DFT results

## TlTaF6 (R-3m)
SevenNet-l3i5 (machine-learned potential) results
volume: 18.9 Å³ per atom

## intermetallic La2Rh2Ag (P2/m), -2.4% isotropic strain within the (001) plane
DFT-r2SCAN results
minimum optical phonon frequency ω_min at the Γ point (imaginary modes negative): 47.78 cm⁻¹

## cubic indium mononitride, +0.8% isotropic strain within the (001) plane
PET-OMat-S+D3(BJ) (machine-learned potential) results
ΔE vs. the undeformed cell: 0.857 meV per atom
mean in-plane stress σ_∥ (positive = tensile): 1.092 GPa

## intermetallic Sr4Zn (I4/mmm)
DFT-HSE06 results
volume: 45.9 Å³ per atom

## intermetallic V2Cu3 (I4/mmm)
DFT-PBEsol results
elastic modulus C33: 224.8 GPa
elastic modulus C44: 116.1 GPa
polycrystalline Poisson's ratio ν (Hill average): 0.370
longitudinal acoustic velocity (polycrystalline average): 5.550 km s⁻¹
aggregate shear-wave velocity V_S: 2.523 km s⁻¹
θ_D^el: 370.6 K

## intermetallic Ni2Al (I4/mmm)
PBEsol+DMFT results
highest long-lived on-site d-electron moment in the paramagnetic (PM) phase: 0.091 μ_B
largest equal-time local magnetic moment of any d shell: 0.972 μ_B
quasiparticle mass renormalization: 1.407

## ZnAlPSe (R3m)
B1WC results
calculated band gap: 2.93 eV

## SrZrP2O8 (C2/m)
DFT-r2SCAN results
volume: 14.0 Å³ per atom

## intermetallic MgAuCuSn (F-43m), lattice fixed to that of MgNiCuSn
DFT-r2SCAN results
remark: without LO-TO splitting
ω_max(Γ): 289 cm⁻¹

## β-cristobalite SiO2 (I-42d), +3.6% shear strain between [110] and [001]
WC results
ΔE vs. the undeformed cell: 1.383 meV per atom
shear stress component: 0.825 GPa

## potassium calcium scandium fluoride KCaScF6 (P-6)
DFT-r2SCAN results
volume: 12.2 Å³ per atom

## intermetallic HfMnRu2 (P4/mmm), lattice fixed to that of NbMnRu2
optB86b-vdW results
N(E) within ~0.2 eV of E_F: 0.530 states/eV per atom
mean Fermi velocity ⟨v_F⟩: 4.355 10⁵ m/s
spin polarization near the Fermi level: 51.31 %
max. atomic spin moment m_s: 3.139 μ_B

## indium gallium phosphide InGa3P4 (Pm), pressurized to 1.5 GPa
PBE0 results
remark: without LO-TO splitting
ω_max(Γ): 398 cm⁻¹

## TaVCSe2 (P3m1)
r²SCAN+D3(BJ) results
theoretical density: 8.362 g/cm3
mean nearest-neighbour distance: 2.310 Å
a-axis length: 3.225 Å
unit cell dimension c: 8.859 Å
average distance from the V site to its 3 nearest neighbors: 2.126 Å

## 2H-tungsten(IV) sulfide, +4.5% [0001]/[1-100] shear strain
HSE06+D3 results
calculated band gap: 1.66 eV
observed: unstrained WS2 (P63/mmc): band gap = 1.35 eV (indirect)

## TiIrCu (Cmcm)
DFT-r2SCAN results
N(E) within ~0.2 eV of E_F: 0.328 states/eV per atom

## HgIn4Sb4S (R3m), uniaxial strain ∥ [1-100]: +1%
DFT-PBEsol results
minimum optical phonon frequency ω_min at the Γ point (imaginary modes negative): 15.91 cm⁻¹

## lanthanum platinum sulfide La2PtS (R-3m)
rev-vdW-DF2 results
formation energy: -1.63 eV per atom

## Hg3Al3Sb3SO2 (Cm)
AM05 results
calculated minimum direct band gap: 0.500 eV

## intermetallic NiAuPb2 (P-3m1), -2.4% isotropic strain within the (10-10) plane
DFT-HSE06 results
minimum optical phonon frequency ω_min at the Γ point (imaginary modes negative): 74.36 cm⁻¹

## ilmenite-type calcium metaplumbate
DFT-r2SCAN results
static dielectric constant ε_0: 12.3

## BaPbBO3Br (P3), -2.4% isotropic strain within the (0001) plane
DFT-PBEsol results
minimum optical phonon frequency ω_min at the Γ point (imaginary modes negative): 26.93 cm⁻¹
average high-frequency dielectric constant: 3.485
n_∞ (orientational average): 1.867
optical anisotropy Δn (n_e − n_o): 0.002

## intermetallic Nb5Cr (Cmmm), pressurized to 10 GPa
DFT-r2SCAN results
volume: 16.1 Å³ per atom

## LiMg2NTe (P4/mmm)
DFT-PBEsol results
elastic modulus C13: 40.57 GPa
elastic modulus C33: 100.9 GPa
elastic modulus C44: 60.62 GPa
polycrystalline Poisson's ratio ν (Hill average): 0.190
longitudinal acoustic velocity (polycrystalline average): 5.938 km s⁻¹
aggregate shear-wave velocity V_S: 3.673 km s⁻¹

## indium aluminum nitride InAl2N3 (P3m1), uniaxial strain ∥ [0001]: -1%
DD-PBE0 results
calculated band gap: 2.55 eV

## magnesium vanadium aluminum carbide MgV4AlC2 (P-6m2)
SOGGA results
N(E) within ~0.2 eV of E_F: 0.576 states/eV per atom

## GeSi3 (P-4m2), -1.5% isotropic strain within the (001) plane
rSCAN results
ΔE vs. the undeformed cell: 5.269 meV per atom
mean in-plane stress σ_∥ (positive = tensile): -2.772 GPa

## intermetallic Zr2WNi (P4/mmm)
DFT-r2SCAN results
minimum optical phonon frequency ω_min at the Γ point (imaginary modes negative): 108.6 cm⁻¹

## CaMgAgAuZn (C2221)
BEEF-vdW results
volume: 22.5 Å³ per atom

## K2Na2Cd4Bi3As (I4mm)
DFT (LDA) results
calculated band gap: 0.00 eV

## GaBNAs (P-6m2), pressurized to 1.5 GPa
OFR2 results
calculated band gap: 0.17 eV

## Al2TeSe4 (I4/m), uniaxial strain ∥ [110]: -2%
DFT-r2SCAN results
unit cell dimension c: 6.390 Å
theoretical density: 4.452 g/cm3
mean nearest-neighbour distance: 2.473 Å
d_min(Te–first shell): 2.835 Å
d_max from Te to its first coordination shell: 2.838 Å
mean strain normal to the load axis: 0.216 %